Calculated properties

At the r2SCAN ΔSCF on r2SCAN+rVV10 geometries level, a Si atom (bonded to H and 3 Cl, and to O of the surface) of intact adsorbed SiHCl3 on MgO(100) (clean surface) (surface coverage 0.71 nm⁻²) (remark: not checked against measurements; a bond of the surface opens) shows a Si 2p3/2 XPS chemical shift with respect to Si bound to H and 3 Cl in gas-phase SiHCl3 of -2.41 eV, a ΔE_B^IS(Si 2p3/2) with respect to Si bound to H and 3 Cl in gaseous SiHCl3 of -1.31 eV and a final-state relaxation contribution to the Si 2p3/2 core-level binding-energy shift vs. gaseous SiHCl3 (Si bonded to H and 3 Cl) of -1.10 eV.